{"compound": "K2PtI2Br2", "space_group": "Cmmm", "method": "MACE-MPA-0+D3(BJ) (machine-learned potential)", "enthalpy of formation [eV per atom]": -1.3}
{"compound": "monoclinic BiIn₂Au₆Sb₃", "space_group": "Pm, No. 6", "method": "DFT-r2SCAN", "enthalpy of formation [eV per atom]": -0.1}
{"compound": "monoclinic SnIrS₄", "space_group": "P2/m, No. 10", "method": "rVV10", "enthalpy of formation [eV per atom]": -0.5}
{"compound": "orthorhombic Ru₆WTi₄Ta", "space_group": "Imm2, No. 44", "method": "DFT-HSE06", "enthalpy of formation [eV per atom]": -0.7}
{"compound": "tetragonal Pd₃FeTi₄", "space_group": "P4/mmm, No. 123", "method": "PET-OMat-S (machine-learned potential)", "enthalpy of formation [eV per atom]": -0.5}
{"compound": "tetragonal CuMgBa", "space_group": "P4/nmm, No. 129", "method": "DFT-PBEsol", "enthalpy of formation [eV per atom]": 0.0}
{"compound": "L21 InCu₂Y", "method": "r2SCAN-L", "remark": "doubtful: it includes the strain energy of another functional's geometry", "enthalpy of formation [eV per atom]": -0.3}
{"compound": "triclinic BiAg₆SbS₄Se₄", "space_group": "P1, No. 1", "method": "DFT-r2SCAN", "enthalpy of formation [eV per atom]": -0.1}
{"compound": "tetragonal La₂AsTe", "space_group": "P4/mmm, No. 123", "method": "MACE-MPA-0 (machine-learned potential)", "enthalpy of formation [eV per atom]": -1.6}
{"compound": "monoclinic Ni₅S₈", "space_group": "C2/m, No. 12", "method": "DFT-HSE06", "remark": "doubtful: it includes the strain energy of another functional's geometry", "enthalpy of formation [eV per atom]": -0.3}
{"compound": "Fe2GeSi", "space_group": "P4/mmm", "method": "DFT-r2SCAN", "enthalpy of formation [eV per atom]": 0.1}
{"compound": "orthorhombic Ir₂Zr₂SiGe", "space_group": "Pmn2₁, No. 31", "method": "SevenNet-0 (machine-learned potential)", "enthalpy of formation [eV per atom]": -1.0}
{"compound": "orthorhombic V₃B₂", "space_group": "Cmcm, No. 63", "method": "DFT-r2SCAN", "enthalpy of formation [eV per atom]": -0.4, "expt.": "V3B2 (P4/mbm): formation enthalpy -303.76 kJ/mol (298 K)"}
{"compound": "monoclinic ZnCa₂NAs", "space_group": "P2₁/m, No. 11", "method": "DFT-r2SCAN", "enthalpy of formation [eV per atom]": -1.1}
{"compound": "Ag2CuSnTe4", "space_group": "I-42m", "method": "DFT-r2SCAN", "enthalpy of formation [eV per atom]": -0.1}
{"compound": "triclinic CuLu₃O₆", "space_group": "P1̄, No. 2", "method": "DFT-HSE06", "enthalpy of formation [eV per atom]": -2.9}
{"compound": "tetragonal Ru₈V₅TaSc₂", "space_group": "I4/mmm, No. 139", "method": "DFT-HSE06", "remark": "doubtful: it includes the strain energy of another functional's geometry", "enthalpy of formation [eV per atom]": -0.5}
{"compound": "tetragonal PtTa", "space_group": "P4/mmm, No. 123", "method": "DFT-HSE06", "remark": "doubtful: it includes the strain energy of another functional's geometry", "enthalpy of formation [eV per atom]": -0.8}
{"compound": "monoclinic Zn₂Cd₃MgS₆", "space_group": "Cm, No. 8", "method": "DFT (LDA)", "remark": "doubtful: it includes the strain energy of another functional's geometry", "enthalpy of formation [eV per atom]": -0.9}
{"compound": "MgTi2C", "space_group": "R3m", "method": "DFT-HSE06", "remark": "doubtful: it includes the strain energy of another functional's geometry", "enthalpy of formation [eV per atom]": -0.6}
{"compound": "orthorhombic PbGeO₄", "space_group": "Pnc2, No. 30", "method": "BLYP+D3(BJ)", "remark": "doubtful: it relaxed to a cell whose proportions differ from the given one's by over 8%", "enthalpy of formation [eV per atom]": -1.3}
{"compound": "Ca5MgS6", "space_group": "C2/m", "method": "SG4", "remark": "doubtful: it includes the strain energy of another functional's geometry", "enthalpy of formation [eV per atom]": -2.0}
{"compound": "cubic MnK₂H₆", "space_group": "Fm3̄m, No. 225", "method": "DFT-r2SCAN", "enthalpy of formation [eV per atom]": -0.2}
{"compound": "NaLi3B4C4", "space_group": "P-6m2", "method": "DFT-HSE06", "enthalpy of formation [eV per atom]": -0.3}
{"compound": "monoclinic LiNa₂Cs₂Br₅", "space_group": "C2/m, No. 12", "method": "DFT-HSE06", "enthalpy of formation [eV per atom]": -1.8}
{"compound": "monoclinic CuFeZr₃", "space_group": "C2/m, No. 12", "method": "DFT-HSE06", "remark": "doubtful: it includes the strain energy of another functional's geometry", "enthalpy of formation [eV per atom]": 0.2}
{"compound": "monoclinic Ni₂TiHfSiGe", "space_group": "Cm, No. 8", "method": "DFT-PBEsol", "enthalpy of formation [eV per atom]": -0.8}
{"compound": "SrLaAgSTe2", "space_group": "Cmcm", "method": "PBEsol+D3", "remark": "doubtful: it includes the strain energy of another functional's geometry", "enthalpy of formation [eV per atom]": -1.4}
{"compound": "tetragonal AuMoV₂", "space_group": "P4/nmm, No. 129", "method": "r2SCAN+SOC", "remark": "doubtful: it includes the strain energy of another functional's geometry", "enthalpy of formation [eV per atom]": -0.1}
{"compound": "YScTa2Ir4Sb3P", "space_group": "Pm", "method": "DFT-HSE06", "enthalpy of formation [eV per atom]": -1.0}
{"compound": "CuGeO3", "space_group": "C2/m", "system": "sheet, 1 layer", "method": "DFT-r2SCAN", "remark": "not the ground state; doubtful: it includes the strain energy of another functional's geometry", "enthalpy of formation [eV per atom]": -1.3}
{"compound": "orthorhombic Pb₄Ca₂Te₂Se₃S", "space_group": "Pmmm, No. 47", "method": "LAK", "enthalpy of formation [eV per atom]": -1.1}